1. C8H6CaO5 (P2_1/c, monoclinic): r2SCAN+rVV10 layer exfoliation energy 16.2 meV/Å^2, E_exfol/atom 16 meV per atom, monolayer E_vac − E_VBM 5.79 eV, single-layer electron affinity 1.75 eV
2. Rb2KNiF6(101) surface (I4/mmm, tetragonal), outermost layer a half-occupied layer of K, subsurface Rb: r2SCAN+U vertical relaxation of surface potassium (negative towards the centre of the slab) 0.05 Å